Q: What does r2SCAN+rVV10 give for the (100) facet of As1 Mn1 Se4 [C2/m, #12]?
A: The surface energy is 0.2 J/m².